Computed values

Q: What does Boltzmann equation in r²SCAN give for Cu2AgPSe4 (space group Pmn21, no. 31) (temperature: 300)?
A: The isotropic average of the lattice thermal conductivity tensor at 300 K (Boltzmann transport, r2SCAN meta-GGA) is 0.80 W/m·K, the lattice thermal conductivity along the least conductive direction at 300 K (BTE, r2SCAN) is 0.69 W/m·K, the ratio of maximum to minimum directional lattice thermal conductivity at 300 K from the Boltzmann transport equation with the r2SCAN functional is 1.28, the average phonon linewidth-to-frequency ratio at 300 K from the Boltzmann transport equation with r2SCAN is 6.20 % and the wave-like tunneling fraction of the lattice thermal conductivity at 300 K from the Boltzmann transport equation with r2SCAN is 18.03 %.

In the lab, ZnFe2O4 (Fd-3m) shows a thermal conductivity of 0.0406 W/(cm K) (ceramic, 293 K, sintered at 1300 C) and a thermal conductivity of 0.04 W/(cm K) (ceramic, 300 K, sintered at 1300 C, longitudinal heat flow).
Task: estimate the r²SCAN+U result for spinel ZnFe2O4 (space group Fd-3m) (temperature: 300) (remark: without scattering by spins).
Answer: lattice thermal conductivity along the most conductive direction at 300 K (BTE, r2SCAN+U) 19.85 W/m·K, average κL at 300 K without isotope scattering (r2SCAN+U, phonon BTE) 20.07 W/m·K, κL along a at 300 K (BTE, r2SCAN+U) 19.85 W/m·K, b-axis κL at 300 K from the phonon BTE with r2SCAN+U 19.85 W/m·K and r²SCAN+U Boltzmann transport lattice thermal conductivity κ_lat along [001] at 300 K 19.85 W/m·K

Task: estimate the r²SCAN, with independent particles result for CuGe3Si (space group P-3m1) (gap: HSE06, wavelength: 365, period: 100, width: 30, height: 150).
Answer: refractive index n of the film at 365 nm 3.73 and imaginary refractive index k of the film at 365 nm 2.10

Q: What does r2SCAN give for Mg3Te2I2 (space group Pmn21, no. 31)?
A: The ε∞ is 4.37.

Task: estimate the r²SCAN+rVV10 result for ScBr3 (space group R-3c).
Answer: compression modulus 30 GPa

Task: estimate the Meep, on r²SCAN with the gap of HSE06 result for Sn6TiO8 (space group P21/c, no. 14).
Answer: extinction ratio of the wire grid at 248 nm 29.5 dB and pass-axis transmittance of the wire grid at 248 nm 44 %

Q: What does r2SCAN give for Sn4Pt4HfLu3 (space group I-42m, no. 121)?
A: The average volume per atom is 22.7 Å³ per atom.

Task: estimate the r²SCAN+rVV10 result for Li4C3 (space group C2/m).
Answer: calculated energy gap 1.23 eV